When an O atom (bonded to 1 Ga and 2 Zn; to 1 Ga and 3 Zn without the defect; 1.93 Å from the defect) at interstitial H (charge +1; as a hydroxyl; nearest metals In at 2.6 Å, Zn at 2.6 Å, In at 2.6 Å, Ga at 2.7 Å and Zn at 2.9 Å) in amorphous InGaZnO4 (cooled at 3 K/ps) is calculated with r²SCAN (remark: not checked against measurements; a learned potential made the glass; includes a lasting rearrangement of the glass; without the cell's charged background, about 0.2 eV higher per unit of positive charge; with the core hole its sign may differ), the initial-state O 1s core-level binding energy shift relative to the O average in the defect-free film is -0.17 eV and the O 1s BE shift (initial state only, same atom, defective minus pristine) is -0.51 eV.

We ran r²SCAN on an O atom (bonded to 4 In; 3.79 Å from the defect) at an O vacancy holding one H (charge +1; as H on metal; the missing O was bonded to 3 In; nearest metals In at 2.0 Å, In at 2.3 Å, In at 2.4 Å, In at 3.1 Å and In at 3.6 Å) in amorphous In-Ga-Zn oxide (In:Ga:Zn = 10:1:1) (remark: not checked against measurements; a learned potential made the glass; without the cell's charged background, about 0.2 eV higher per unit of positive charge; with the core hole its sign may differ) and found that its initial-state O 1s core-level binding energy shift relative to the O average in the defect-free film is 0.08 eV and its O 1s BE shift (initial state only, same atom, defective minus pristine) is 0.03 eV.

We ran r²SCAN on an O atom (bonded to 3 Zn; 1.40 Å from the defect) at interstitial H (charge -1; as a hydroxyl; nearest metals Zn at 2.4 Å, Zn at 2.5 Å, In at 2.6 Å, In at 2.6 Å and In at 2.7 Å) in amorphous indium gallium zinc oxide with an atomic ratio of In:Ga:Zn = 2:1:3 (remark: not checked against measurements; a learned potential made the glass; metals trap two of the electrons, and in HSE06 such forms are almost never as stable as charge +1; includes a lasting rearrangement of the glass; without the cell's charged background, about 0.2 eV higher per unit of positive charge; with the core hole its sign may differ) and found that its initial-state O 1s core-level binding energy shift relative to the O average in the defect-free film is -0.26 eV and its O 1s BE shift (initial state only, same atom, defective minus pristine) is -0.11 eV.

When an O atom (bonded to 3 In and 1 Ga; 3.17 Å from the defect) at interstitial H (charge -1; as H on metal; nearest metals In at 1.9 Å, In at 1.9 Å, Zn at 3.5 Å, Zn at 3.5 Å and In at 3.6 Å) in amorphous indium gallium zinc oxide with an atomic ratio of In:Ga:Zn = 4:2:3 is calculated with r²SCAN (remark: not checked against measurements; a learned potential made the glass; usually not the lowest form at this charge; includes a lasting rearrangement of the glass; without the cell's charged background, about 0.2 eV higher per unit of positive charge; with the core hole its sign may differ), the initial-state O 1s core-level binding energy shift relative to the O average in the defect-free film is 0.12 eV and the O 1s BE shift (initial state only, same atom, defective minus pristine) is -0.19 eV.

We ran r²SCAN on an O atom (bonded to 1 In and 2 Zn; 3.56 Å from the defect) at an O vacancy holding one H (charge -1; as H on metal; the missing O was bonded to 1 In, 1 Ga and 1 Zn; nearest metals Ga at 1.8 Å, Zn at 2.0 Å, In at 2.5 Å, Zn at 3.0 Å and Zn at 3.3 Å) in amorphous indium gallium zinc oxide with an atomic ratio of In:Ga:Zn = 2:1:2 (remark: not checked against measurements; a learned potential made the glass; it may ionize in a larger cell; metals trap two of the electrons, and in HSE06 such forms are almost never as stable as charge +1; includes a lasting rearrangement of the glass; without the cell's charged background, about 0.2 eV higher per unit of positive charge; with the core hole its sign may differ) and found that its initial-state O 1s core-level binding energy shift relative to the O average in the defect-free film is -0.61 eV and its O 1s BE shift (initial state only, same atom, defective minus pristine) is -0.22 eV.

We ran r²SCAN on an O atom (bonded to 1 In and 3 Zn; 2.85 Å from the defect) at interstitial H (charge -1; as H on metal; nearest metals Zn at 1.6 Å, In at 1.9 Å, Zn at 2.4 Å, Zn at 2.7 Å and In at 2.8 Å) in a-In-Zn-O (cation ratio In:Zn = 1:1) (remark: not checked against measurements; a learned potential made the glass; usually not the lowest form at this charge; without the cell's charged background, about 0.2 eV higher per unit of positive charge; with the core hole its sign may differ) and found that its initial-state O 1s core-level binding energy shift relative to the O average in the defect-free film is 0.28 eV and its O 1s BE shift (initial state only, same atom, defective minus pristine) is 0.06 eV.

We ran r²SCAN on an O atom (bonded to 2 In and 1 Ga; 3.43 Å from the defect) at interstitial H (charge -1; as a hydroxyl; nearest metals Zn at 2.5 Å, Ga at 2.6 Å, In at 2.8 Å, In at 2.9 Å and In at 3.0 Å) in amorphous In-Ga-Zn oxide (In:Ga:Zn = 2:3:1) (remark: not checked against measurements; a learned potential made the glass; metals trap two of the electrons, and in HSE06 such forms are almost never as stable as charge +1; includes a lasting rearrangement of the glass; without the cell's charged background, about 0.2 eV higher per unit of positive charge; with the core hole its sign may differ) and found that its initial-state O 1s core-level binding energy shift relative to the O average in the defect-free film is -0.43 eV and its O 1s BE shift (initial state only, same atom, defective minus pristine) is -0.27 eV.

When an O atom (bonded to 2 In and 2 Zn; 2.96 Å from the defect) at interstitial H (charge -1; as a hydroxyl; nearest metals Zn at 2.3 Å, Zn at 2.4 Å, Zn at 2.5 Å, In at 2.8 Å and Zn at 3.0 Å) in a-In-Zn-O (cation ratio In:Zn = 1:2) is calculated with r²SCAN (remark: not checked against measurements; a learned potential made the glass; metals trap two of the electrons, and in HSE06 such forms are almost never as stable as charge +1; without the cell's charged background, about 0.2 eV higher per unit of positive charge; with the core hole its sign may differ), the initial-state O 1s core-level binding energy shift relative to the O average in the defect-free film is 0.21 eV and the O 1s BE shift (initial state only, same atom, defective minus pristine) is -0.13 eV.

When an O atom (bonded to 1 In and 2 Ga; 3.11 Å from the defect) at interstitial H (charge -1; as a hydroxyl; nearest metals Ga at 2.5 Å, In at 2.6 Å, Ga at 2.8 Å, In at 3.2 Å and In at 3.3 Å) in a-In-Ga-O (cation ratio In:Ga = 1:1) is calculated with r²SCAN (remark: not checked against measurements; a learned potential made the glass; metals trap two of the electrons, and in HSE06 such forms are almost never as stable as charge +1; without the cell's charged background, about 0.2 eV higher per unit of positive charge; with the core hole its sign may differ), the initial-state O 1s core-level binding energy shift relative to the O average in the defect-free film is 0.45 eV and the O 1s BE shift (initial state only, same atom, defective minus pristine) is 0.03 eV.

When an O atom (bonded to 2 In, 1 Ga and 1 Zn; 2.78 Å from the defect) at an O vacancy (charge 0; the missing O was bonded to 1 In, 1 Ga and 1 Zn; nearest metals Ga at 1.5 Å, In at 1.9 Å, Zn at 2.5 Å, Ga at 3.4 Å and Zn at 3.5 Å) in amorphous indium gallium zinc oxide with an atomic ratio of In:Ga:Zn = 2:1:1 is calculated with r²SCAN (remark: not checked against measurements; a learned potential made the glass; with the core hole its sign may differ), the initial-state O 1s core-level binding energy shift relative to the O average in the defect-free film is 0.39 eV and the O 1s BE shift (initial state only, same atom, defective minus pristine) is 0.13 eV.

When an O atom (bonded to 1 In, 1 Ga and 2 Zn; 3.91 Å from the defect) at interstitial H (charge +1; as a hydroxyl; nearest metals Zn at 2.2 Å, Ga at 2.4 Å, In at 2.5 Å, In at 2.8 Å and In at 2.9 Å) in amorphous indium gallium zinc oxide with an atomic ratio of In:Ga:Zn = 5:1:3 is calculated with r²SCAN (remark: not checked against measurements; a learned potential made the glass; without the cell's charged background, about 0.2 eV higher per unit of positive charge; with the core hole its sign may differ), the initial-state O 1s core-level binding energy shift relative to the O average in the defect-free film is 0.10 eV and the O 1s BE shift (initial state only, same atom, defective minus pristine) is 0.05 eV.

We ran r²SCAN on an O atom (bonded to 3 In; 3.81 Å from the defect) at interstitial H (charge -1; as a hydroxyl; nearest metals Zn at 2.5 Å, In at 2.8 Å, In at 2.8 Å, Ga at 3.0 Å and Ga at 3.1 Å) in amorphous indium gallium zinc oxide with an atomic ratio of In:Ga:Zn = 4:1:1 (remark: not checked against measurements; a learned potential made the glass; it may ionize in a larger cell; metals trap two of the electrons, and in HSE06 such forms are almost never as stable as charge +1; without the cell's charged background, about 0.2 eV higher per unit of positive charge; with the core hole its sign may differ) and found that its initial-state O 1s core-level binding energy shift relative to the O average in the defect-free film is -0.44 eV and its O 1s BE shift (initial state only, same atom, defective minus pristine) is 0.17 eV.